Computed values

ZrRuP in P31m, neutral P vacancy (next to 6 Ru and 3 Zr), 27-atom cell, from the pure elements; DFT (PBEsol); energy of formation: 2.71 eV
CZGeSe (Cu2ZnGeSe4) in C2; DFT (r2SCAN); computed band-gap energy: 0.31 eV; vs lab value: Cu2ZnGeSe4 (tetragonal): band gap 1.63 eV
AlW in P4/nmm, (001) slab, 11.6 Å thick film; DFT (PBEsol); γ_surf: 1.41 J m⁻²
NiPt4Co2Fe3 in Pmm2, Au(Pt) (next to 8 Fe, 1 Ni and 3 Pt), 1 out of 16; DFT (PBEsol); density of electronic states g(E) within roughly 0.4 eV on either side of the Fermi level: 0.953 states/eV per atom; electron spin polarization in an energy window around E_F: -48.78 %; net spin magnetic moment per cell: 56.3 Bohr magnetons; maximum site-projected spin moment: 2.892 Bohr magnetons